DFT results

Compound & Symmetry & Theory & Remark & Conduction-band effective mass [m0] \\
\hline
ordered In0.75Ga0.25Se & Cmcm, No. 63 & DFT-r2SCAN & - & 0.46 \\
MgCdZn2S4 & Cm & HSEsol & - & 0.20 \\
strontium lanthanum gold sulfide (SrLaAuS3) & Cmcm, No. 63 & MS1 & - & 0.31 \\
Na2AsInTe4 & P2/m, No. 10 & MVS & - & 0.30 \\
beryllium zinc telluride (BeZnTe2) & Pmc2_1, No. 26 & DFT (LDA) & - & 0.32 \\
Sn2GeSe6 & R-3, No. 148 & r²SCAN+D3(BJ) & - & 0.33 \\
indium aluminum antimonide (In2Al5Sb7) & R3m, No. 160 & GAM & - & 0.03 \\
Bi2Sb4O8Se & P-1, No. 2 & r²SCAN+D4 & - & 0.60 \\
BaCaSe2O6 & R-3, No. 148 & DFT-PBEsol & - & 2.43 \\
K3H2F & Immm, No. 71 & DFT (LDA) & - & 0.65 \\
Cu3VSe3Te & R3m, No. 160 & LDA+U & doubtful & 1.95 \\
calcium silver indium telluride (Ca2AgInTe4) & I-42m, No. 121 & DFT (LDA) & - & 0.17 \\
CsRbAuAs & Ama2 & DFT-r2SCAN & doubtful & 0.52 \\
Sc2SSe2 & C2/m, No. 12 & DFT-PBEsol & doubtful & 0.36 \\
ordered Ba0.8Sr0.2O & I4/m, No. 87 & r²SCAN+D4 & doubtful & 0.52 \\
ZnCd2C3N6 & C2/m, No. 12 & MS-B86bl & doubtful & 0.67 \\
Y4Si3GeO14 & Pm & DFT-r2SCAN & - & 0.58 \\
Ga4SiGe3O14 & R-3m, No. 166 & DFT-r2SCAN & - & 0.26 \\
VSbO5 & C2/c & rSCAN & - & 1.44 \\
TlS3Cl & R3m, No. 160 & DFT (LDA) & - & 3.61 \\
calcium lanthanum zirconium oxide (CaLa2ZrO6) & R3, No. 146 & DFT-PBEsol & - & 1.04 \\
Cs2NaTaTe3Se & Cm, No. 8 & DFT-r2SCAN & - & 0.78 \\
Te3SeO8 & C2, No. 5 & DFT-PBEsol & doubtful & 0.91 \\
Tl2LiAgThO4 & Cm, No. 8 & r²SCAN+D4 & - & 0.46 \\